Task: estimate the PBEsol with the coupling to phonons result for full-Heusler ScPd2Sn.
Answer: Sommerfeld coefficient 7.27 mJ/(mol K²)